r2SCAN run on SnGe5Pb2 (R3m) finished: volume = 29.1 Å³ per atom
MS1 run on HgZnCuBO₄ (I4̄) (remark: doubtful: it includes the strain energy of another functional's geometry) finished: ΔE_f = -1.16 eV/atom
PBEsol run on SrSiN2 (I-42d) (remark: without LO-TO splitting) finished: highest phonon wavenumber at q = 0 (without LO–TO splitting) = 914 cm-1
PBEsol run on FeSi-type RuSi (P213), -3% biaxial strain in the (111) plane, other dimensions held finished: E_strained − E_unstrained = 44.51 meV per atom, average in-plane stress (σ_xx + σ_yy)/2 (tensile > 0) = -19.82 GPa